[BEEF-vdW] trigonal CdMn2Br6 (P-31m) (remark: doubtful: it includes the strain energy of another functional's geometry): formation energy = -1.04 eV/atom
[OFR2] orthorhombic SrPtZn (Pnma) (remark: doubtful: it includes the strain energy of another functional's geometry): formation energy = -0.71 eV/atom
[PBEsol] Ni3B (I-4): formation energy = -0.26 eV/atom [measured: Ni3B (orthorhombic, Pnma): formation enthalpy = -88.9 kJ/mol (298 K)]
[OFR2] Pd2Sn4Sb (R-3m) (remark: doubtful: it includes the strain energy of another functional's geometry): formation energy = -0.24 eV/atom
[WC] Cu2SnTe3 (Imm2): formation energy = 0.02 eV/atom [measured: Cu2SnTe3 (phase not stated): formation enthalpy = -118.7 kJ/mol (298 K, EMF)]
[PBEsol] alpha-Na3SbS4: formation energy = -0.79 eV/atom
[r2SCAN] tetragonal Ca4GeTe4S (I4): formation energy = -1.58 eV/atom
[LDA] tetragonal TlS (I4/mcm): formation energy = -0.28 eV/atom [measured: formation enthalpy = -52.72 kJ/mol (298 K)]
[PET-OMat-S (machine-learned potential)] monoclinic Fe5Co2Ni5 (C2/m): formation energy = -0.02 eV/atom
[HSE06] CuNiZn2Si (P2/m): formation energy = -0.19 eV/atom
[HSE06] tetragonal MgSc3Ir2 (P4/mmm) (remark: doubtful: it includes the strain energy of another functional's geometry): formation energy = -0.87 eV/atom
[PBEsol] Cs4Ag2PAs (Amm2): formation energy = -0.35 eV/atom